Crystal & Symmetry & Functional & Plasma frequency [eV] & Rms Fermi velocity [×10⁵ m/s] & Resistivity times mean free path [×10⁻¹⁶ Ω m²] & Lowest plasma frequency [eV] & Highest plasma frequency [eV] & Resistivity times mean free path along best axis [×10⁻¹⁶ Ω m²] \\
\hline
tetragonal Ca$_{5}$MgZn$_{2}$ & No. 140 & r²SCAN & 3.34 & 3.79 & 18.2 & 3.31 & 3.39 & 18.1 \\
rhombohedral In$_{2}$Ga$_{17}$ & No. 166 & r²SCAN & 6.56 & 9.01 & 11.0 & 6.55 & 6.59 & 10.8 \\
tetragonal Ba$_{2}$Zn$_{3}$In$_{4}$Al & No. 115 & r²SCAN & 4.68 & 7.78 & 18.3 & 3.33 & 5.22 & 14.6 \\
orthorhombic Ti$_{6}$Fe$_{5}$Ir & No. 71 & r²SCAN & 3.57 & 4.02 & 16.9 & 3.46 & 3.67 & 15.7 \\